First-principles data

Within DFT (r2SCAN), a V_O–F complex near the a-Al₂O₃/β-Ga₂O₃(2̄01) interface (β-Ga₂O₃, 3.3 Å from interface 1) (remark: one site in one model; shallow levels aren't counted) is found to have a stable charge across the gap of β-Ga2O3 of 1 e.